| Compound | Space group | Case | Theory | Result |
|---|---|---|---|---|
| La8PtAu2 | C2/m | - | PET-MAD-S 1.6 (machine-learned potential) | lowest optical phonon at the zone centre (negative if imaginary) -34.77 cm⁻¹ |
| Zr3Al2O | P4132 | N at the O position, 1-in-4 replacement | r²SCAN | substitution energy 2.0 eV |
| YSc2CuAl3Ge2(010) slab | Amm2 | 11.8 Å thin film | r²SCAN | surface energy 1.2 J/m2 |
| Mg3HgS4 | Pmn21 | P substituting for S (site 1 of 3), 1 in 16 | GGA-PBEsol | net spin moment of the cell 1 μB; largest spin moment on one atom 0.371 μB |